With r2SCAN shifted to the HSE06 gap, we obtain for BaCe$_2$FeS$_5$ (barium cerium iron sulfide) [I4/mcm, no. 140] a refractive index at long wavelengths of 2.61, an electronic permittivity of 6.80, a refractive index at 589 nm of 3.16, a birefringence at long wavelengths of 0.259, a birefringence at 589 nm of 0.840 and an onset of direct absorption at 1 per μm of 2.28 eV.

Calculations on Gd2BiAuO6 [P-1] with r2SCAN shifted to the HSE06 gap yield a refractive index at long wavelengths of 2.36, an electronic permittivity of 5.56, a refractive index at 589 nm of 2.58, a birefringence at long wavelengths of 0.349, a birefringence at 589 nm of 0.655 and an onset of direct absorption at 1 per μm of 2.21 eV.

Calculations on PuCoSb (plutonium cobalt antimonide) [F-43m, no. 216] with r2SCAN shifted to the HSE06 gap yield a refractive index at long wavelengths of 4.55, an electronic permittivity of 20.7, a refractive index at 589 nm of 4.77, an onset of direct absorption at 1 per μm of 0.85 eV, a theoretical onset above band gap of 0.27 eV and an onset of direct absorption at 10 per μm of 1.15 eV.

Calculations on CePm$_2$PN$_5$ [I4/mcm, no. 140] with r2SCAN shifted to the HSE06 gap yield a refractive index at long wavelengths of 3.32, an electronic permittivity of 11.1, a refractive index at 589 nm of 2.34, a birefringence at long wavelengths of 0.092, a birefringence at 589 nm of 0.001 and an onset of direct absorption at 1 per μm of 1.17 eV.

With r2SCAN shifted to the HSE06 gap, we obtain for CaHfF6 [Fm-3m] a refractive index at long wavelengths of 1.38, an electronic permittivity of 1.89, a refractive index at 589 nm of 1.38, a Abbe number of 88, an onset of direct absorption at 1 per μm of 9.93 eV and a theoretical onset above band gap of 0.41 eV.

Calculations on C8H8Br4 [P21/c] with r2SCAN+rVV10 shifted to the HSE06 gap yield a refractive index at long wavelengths of 1.83, an electronic permittivity of 3.36, a refractive index at 589 nm of 1.87, a birefringence at long wavelengths of 0.169, a birefringence at 589 nm of 0.191 and a Abbe number of 29.

Calculations on Pb$_2$ThCl$_8$ (lead thorium chloride) [Cm, no. 8] with r2SCAN+rVV10 shifted to the HSE06 gap yield a refractive index at long wavelengths of 2.06, an electronic permittivity of 4.22, a refractive index at 589 nm of 2.12, a birefringence at long wavelengths of 0.175, a birefringence at 589 nm of 0.195 and a Abbe number of 24.

Calculations on CsRb$_2$NpO$_5$ (cesium rubidium neptunium oxide) [Immm, no. 71] with r2SCAN shifted to the HSE06 gap yield a refractive index at long wavelengths of 1.85, an electronic permittivity of 3.43, a refractive index at 589 nm of 1.91, a birefringence at long wavelengths of 0.031, a birefringence at 589 nm of 0.015 and a Abbe number of 21.